Computed values

Compound; Symmetry; System; Theory; Remark; Result
clean amorphous InGaZnO₄ surface; -; Si atom (bonded to 3 H and N, and to O of the surface) of intact adsorbed trisilylamine, coverage 0.86 per nm²; PBEsol ΔSCF on r2SCAN+rVV10 geometries; "not checked against measurements; one small patch, and a learned potential made the glass; at best metastable, as a reacted form is lower"; Si 2p3/2 binding energy shift relative to Si bonded to 3 H and N in gas-phase SiH₃(NSi₂H₆) -0.49 eV
3C-CSi; F4̄3m, No. 216; Ba substituting for Si, charge +2, 4 unpaired electrons, no free-carrier scattering; HSE06 (partly with r2SCAN force constants) + T-matrix and Boltzmann transport; "the same calculation in r2SCAN missed its lab check on dopants that give free carriers; the defect's scattering is probably a little low; leaves out scattering by the defect's spin or reorientation; may not be converged in the phonon mesh; rough, as it's largely extrapolated to long waves"; phonon heat conductivity for 1 × 10²¹ defects per cubic centimeter at 300 K 46.5 W/(m·K)
a-In–Ga–Zn–O with cation ratio In:Ga:Zn = 5:1:3; -; "O atom (bonded to 2 In and 1 Ga; 3.41 Å from the defect) at interstitial H (charge +1; as a hydroxyl; nearest metals Zn at 2.2 Å, Ga at 2.4 Å, In at 2.5 Å, In at 2.8 Å and In at 2.9 Å)"; r²SCAN; "not checked against measurements; a learned potential made the glass; without the cell's charged background, about 0.2 eV higher per unit of positive charge; with the core hole its sign may differ"; "initial-state O 1s core-level shift (CLS) from the mean O binding energy in the defect-free film 0.07 eV; initial-state contribution to the O 1s binding energy shift, referenced to the same atom with no defect present 0.09 eV"
aluminum (111) surface, bare before adsorption, with 7.3 × 10¹⁴ H atoms/cm² adsorbed; -; 0.83 nm² cell; r2SCAN+rVV10; "a rebuilt layer, which a real surface needn't reach; from a provisional projection"; "⟨ICOHP⟩ of intact Al–Al back bonds, before modification, surface Al sites taking up 1 added H -1.95 eV; mean ICOHP of the intact Al–Al back bonds after modification, for surface Al bonded to 1 added H -1.89 eV"
amorphous In-Zn oxide (In:Zn = 1:1); -; "O atom (bonded to 3 In and 1 Zn; 3.74 Å from the defect) at an O vacancy (charge 0; the missing O was bonded to 2 In and 3 Zn; nearest metals Zn at 1.7 Å, In at 2.0 Å, Zn at 2.2 Å, Zn at 2.6 Å and In at 2.6 Å)"; r²SCAN; "such values missed their lab check; a learned potential made the glass; the sign means little, as η is near 1"; "¹⁷O quadrupolar coupling constant C_Q 2.36 MHz; quadrupolar asymmetry 0.96"
Ru; P6₃/mmc, No. 194; cleavage fracture along a (0001) sheet of H_i defects, 15.79 H per nm² or 1 per primitive cell of the plane, neutral cell, cut between atomic planes 2.13 Å apart; r²SCAN; -; rigid separation energy in the large-separation limit 3.595 J/m^2
V_O + 2 F near the a-HfO₂/a-In₂O₃ interface; -; 1.3 Å into the amorphous In2O3 from interface 1; r²SCAN; "one site in one model; shallow levels aren't counted"; Fermi-level-independent charge state in the band gap of amorphous In₂O₃ 0.00 e
a free-standing (100) film of 2 cation layers cut from antipolar orthorhombic (Pbca) HfO2; -; indexed on a 10.0 × 5.2 × 5.0 Å cell, bare; HSE06 on r2SCAN+rVV10 geometries; "this method missed its lab check; the k-mesh can miss a band edge"; ionization energy (IE) from the bulk VBM to the mean vacuum level of the two faces 8.31 eV